First-principles data

HSE06 run on tetragonal Al₂GaAs₂Sb [I4̄m2] finished: calculated energy band gap = 1.71 eV
BEEF-vdW run on trigonal Pt₂NbSe₃Te₃ [P3m1] finished: calculated energy band gap = 0.00 eV
DD-RSH-CAM run on ScAl3N4 [Pm], +1% biaxial strain in the (100) plane finished: calculated energy band gap = 5.31 eV
HISS+SOC run on rhombohedral Pb₃Sb₂S₄Te₂ [R3̄m] finished: calculated energy band gap = 0.35 eV
HSE06 run on tetragonal ordered Pd₄Te₀.₅S₀.₅ [P4̄], -2.4% (001) biaxial strain, out-of-plane dimension fixed finished: calculated energy band gap = 0.00 eV
HSE06 run on trigonal Mg₂Ag₂Sr₃P₄ [P3̄m1], +1% biaxial strain parallel to (101̄0) finished: calculated energy band gap = 0.78 eV
HSE06 run on orthorhombic Ag₄CaP₂ [Cmmm], at 2.5 gigapascals finished: calculated energy band gap = 0.00 eV
HSE06 run on tetragonal CoMo₂Ta₃ [P4/mmm] finished: calculated energy band gap = 0.00 eV
HSE06 run on trigonal RhNaS₂ [P3̄m1], uniaxial strain ε = +1% along [112̄0] finished: calculated energy band gap = 2.08 eV
HSE06 run on orthorhombic ordered Mg₀.₅Zn₀.₅S₀.₅Se₀.₅ [Pmm2], at 2 gigapascals finished: calculated energy band gap = 3.30 eV
GGA-PBEsol run on monoclinic GaLa₂Ge₃ [C2] finished: calculated energy band gap = 0.00 eV
HSE06 run on Ag2In2SeS3 [C2], +1% biaxial strain in the (001) plane finished: calculated energy band gap = 1.37 eV
HSE06 run on tetragonal Cu₂NaAsTe₄ [I4̄2m] finished: calculated energy band gap = 0.99 eV
HSE06+D3 run on tetragonal ZrCl₄ [I4̄2m], at 4 gigapascals finished: calculated energy band gap = 5.30 eV
HSE06 run on monoclinic Sn₃Zn₇ [C2/m] finished: calculated energy band gap = 0.00 eV
LDA run on hexagonal CsI [P6₃/mmc] finished: calculated energy band gap = 3.78 eV [expt.: CsI (Pm-3m): band gap 6.4 eV]
HSE06 run on Sc3HfZr2Ni6 [C2/m], -1% biaxial strain in the (001) plane finished: calculated energy band gap = 0.00 eV
SCAN run on hexagonal Al₃Zr₂Hf₂ [P6/mmm] finished: calculated energy band gap = 0.00 eV
M05-2X run on orthorhombic ordered Cd₀.₂₅Hg₀.₂₅Zn₀.₅Se [Amm2] finished: calculated energy band gap = 3.76 eV
r²SCAN run on tetragonal AlCs₂H₅ [P4/mmm] finished: calculated energy band gap = 2.62 eV
HSE06+D3(BJ) run on monoclinic GaAt₃ [C2/m] finished: calculated energy band gap = 1.04 eV
r2SCAN0 run on trigonal ScLiSe₂ [P3̄m1] finished: calculated energy band gap = 2.90 eV
SCAN0 run on Cu2CrS4 [P-42m], +2% biaxial strain in the (001) plane finished: calculated energy band gap = 2.06 eV
HSE06 run on monoclinic YGaK₂O₄ [P2/m], constrained to the K₂GaInO₄ lattice finished: calculated energy band gap = 4.60 eV
HSE06 run on HfRh2Pt [P4/mmm] finished: calculated energy band gap = 0.00 eV
GGA-PBEsol run on wurtzite AlP [P6₃mc], at 6 gigapascals finished: calculated energy band gap = 1.75 eV [expt.: AlP (phase not stated) at ambient pressure: band gap 2.45 eV (approximate)]
r2SCAN+SOC run on V3Cr [P4/mmm] finished: calculated energy band gap = 0.00 eV
HSE06 run on hexagonal CsS [P6̄m2] finished: calculated energy band gap = 2.52 eV
HSE06 run on MgY4Zn2Al [R-3m] finished: calculated energy band gap = 0.00 eV
AM05 run on rhombohedral ordered Cd₀.₇₅Hg₀.₂₅Te [R3m] (remark: doubtful: the gap is so narrow that the bands may be crossed or inverted) finished: calculated energy band gap = 0.12 eV [expt.: Cd0.75Hg0.25Te (alloy, F-43m): optical gap 1.15 eV (film, electrodeposited as x = 0.72, annealed at 300 C with Hg loss, optical absorption)]
HSE03 run on hexagonal Al₂Pd [P6̄2m] finished: calculated energy band gap = 0.00 eV
LDA run on orthorhombic AgAu₅ [Cmmm], uniaxial strain ε = +1% along [010] finished: calculated energy band gap = 0.00 eV